Calculated properties

Compound; Space group; Case; Method; Remark; E_f [eV]
BaGeAs2O8; C2/m; neutral Ge interstitial, 36-atom cell, from the pure elements; r2SCAN; -; 1.7
YAlSn2; P4/mmm; neutral Sn vacancy (V_Sn), 32-atom cell, from the pure elements; HSE06; doubtful: it includes the strain energy of another functional's geometry; 0.7